Calculated properties

face-centered cubic Al, uniaxial strain ε = +1% along [001]; vdW-DF; resistivity times mean free path, ρλ (in the basal plane): 5.053 10⁻¹⁶ Ω m²; resistivity times mean free path, ρλ (along c): 5.037 10⁻¹⁶ Ω m²; energy relative to the unstrained cell: 0.715 meV/atom; uniaxial stress, positive in tension: 1.036 GPa
Ba2N (R-3m), +1.2% biaxial strain in the (0001) plane; DFT (PBEsol); resistivity times mean free path, ρλ (in the basal plane): 23.47 10⁻¹⁶ Ω m²; resistivity times mean free path, ρλ (along c): 79.25 10⁻¹⁶ Ω m²; energy relative to the unstrained cell: 1.851 meV/atom; mean in-plane stress, positive in tension: 0.710 GPa
hexagonal MoP, pressure: 16 GPa; DFT (PBE); resistivity times mean free path, ρλ (in the basal plane): 12.20 10⁻¹⁶ Ω m²; resistivity times mean free path, ρλ (along c): 8.759 10⁻¹⁶ Ω m²
CoNiGe$_{2}$ (P4/mmm), with the lattice vectors of CoNiSi$_{2}$; r2SCAN meta-GGA; resistivity times mean free path, ρλ (in the basal plane): 7.493 10⁻¹⁶ Ω m²; resistivity times mean free path, ρλ (along c): 9.523 10⁻¹⁶ Ω m²